Calculated properties

Compound & System & Method & Remark & ¹⁷O C_Q [MHz] \\
\hline
amorphous InGaZnO4 (cooled at 270 K/ps) & O atom (bonded to 2 In and 1 Ga at 1.92 to 2.21 Å), defect-free, quenched sample 4 & HSE06 on r2SCAN geometries & such values missed their lab check; a learned potential made the glass; the sign means little, as η is near 1 & 5.34 \\